Calculated properties

Within LAK on r²SCAN geometries, a Zn atom (bonded to 3 O and 1 H; to 4 O without the defect; 1.65 Å from the defect) at an O vacancy holding one H (charge -1; as H on metal; the missing O was bonded to 1 Ga and 2 Zn; nearest metals Zn at 1.6 Å, Ga at 1.7 Å, Zn at 2.1 Å, Zn at 2.8 Å and Zn at 3.7 Å) in amorphous InGaZnO4 with a low mass density of 5.24 g cm⁻³ (remark: such values missed their lab check; a learned potential made the glass; it may ionize in a larger cell; metals trap two of the electrons, and in HSE06 such forms are almost never as stable as charge +1) is found to have a C_Q (e²qQ/h) of ⁶⁷Zn of -25.8 MHz.
A Zn atom (bonded to 5 O at 2.01 to 2.15 Å) (the lower in coupling of 2 such) in amorphous In-Zn oxide (In:Zn = 1:3) (defect-free, quenched sample 2) was studied in r2SCAN (remark: such values missed their lab check; a learned potential made the glass), where its C_Q (e²qQ/h) of ⁶⁷Zn equals 20.7 MHz and its asymmetry ηQ of the quadrupole coupling tensor equals 0.65.